First-principles data

formula	space group	functional	result
monoclinic Rh2IrSe6	C2/m, No. 12	DFT-r2SCAN	absorption of a small sphere in water (400 to 700 nm) 8.8 μm²/μm³; absorption of a small sphere in water (700 to 1350 nm) 3.1 μm²/μm³
Ca2Au5Si3	Cmc21	DFT-r2SCAN	nearest neighbours (Au–Si) 2.42 Å; nearest neighbours (Ca–Au) 2.97 Å; nearest neighbours (Ca–Si) 3.04 Å
KOsBr6	C2/c	r2SCAN+rVV10	hole mass (at 3° from a) 3.8 m_e; hole mass (along b) 5.8 m_e; hole mass (at 3° from the normal to the ab plane) 19 m_e
monoclinic CsLiPbSe2	C2/m, No. 12	r2SCAN+rVV10	mean Bader basin volume (Cs) 40.1 Å³; mean Bader basin volume (Li) 3.7 Å³; mean Bader basin volume (Pb) 33.7 Å³; mean Bader basin volume (Se) 42.5 Å³
orthorhombic LaPd5Sb2	Immm, No. 71	DFT-r2SCAN	states at Fermi level with spin-orbit coupling 0.58 per eV per atom
trigonal MgNiMnF6	P-31c, No. 163	DFT-HSE06	computed least direct gap 5.45 eV
tetragonal CrPdAu2	P4/mmm, No. 123	DFT-r2SCAN	nearest neighbours (Cr–Au) 2.83 Å; nearest neighbours (Pd–Au) 2.83 Å
monoclinic HfZrNiSi2	C2/m, No. 12	DFT-r2SCAN	absorption of a small sphere in water (400 to 700 nm) 14 μm²/μm³; absorption of a small sphere in water (700 to 1350 nm) 5.1 μm²/μm³
monoclinic Ca8Ag2Au	C2/m, No. 12	DFT-r2SCAN	colour CIELAB (L*) 88; colour CIELAB (a*) -1; colour CIELAB (b*) 5; colour CIELAB (C*) 5
hexagonal ZrCoGe	P-62m, No. 189	DFT-r2SCAN	mean Bader basin volume (Zr) 13.8 Å³; mean Bader basin volume (Co) 14.3 Å³; mean Bader basin volume (Ge) 18.9 Å³
NbV2Sb	Ama2	DFT-r2SCAN	mean Bader basin volume (Nb) 16.4 Å³; mean Bader basin volume (V) 12.5 Å³; mean Bader basin volume (Sb) 22.9 Å³
orthorhombic MgHfTa	Cmme, No. 67	DFT-r2SCAN	density 10.3 g/cm³
monoclinic CsAgVBr6	C2, No. 5	r2SCAN+U+rVV10	electron density of states mass 10 m_e; effective density of conduction states at 300 K 8.3e+20 per cm³; distance to the next conduction band of its spin 0.70 eV; hole mass 4.4 m_e; hole density of states mass 4.3 m_e; effective density of valence states at 300 K 2.3e+20 per cm³
VCrRu	P3m1	DFT-r2SCAN	formation energy -0.15 eV per atom
Hf12TiAl3	P4/mmm	DFT-r2SCAN	permittivity at 633 nm (ε1) -3.7; permittivity at 633 nm (ε2) 24
hexagonal Zr3Ti4	P63/m, No. 176	DFT-r2SCAN	states at the Fermi level 0.94 per eV per atom